First-principles data

| formula | space group | case | functional | result |
|---|---|---|---|---|
| YZrAs | - | (100) film, slab thickness of about 8 Å, indexed in the ordered cell, Y atoms nearest the surface replaced with Er | DFT-PBEsol | density of states within about 0.2 eV of the Fermi level 1.947 states/eV per atom; spin polarisation near the Fermi level -49.32 %; largest spin moment on one atom 2.394 μB |
| tetragonal ScW | P4/nmm | (100) slab, 11.2 Å thick film | r2SCAN+SOC | density of states within about 0.2 eV of the Fermi level 1.106 states/eV per atom |
| tetragonal Ti2FeIr | P4/mmm | - | DFT-r2SCAN | lowest optical phonon at the zone centre (negative if imaginary) 141.8 cm⁻¹ |
| rhombohedral Ga2SeS | R3m | sheet, 2-layer slab | r2SCAN+D3(BJ) | cleavage energy 0.27 J/m2 |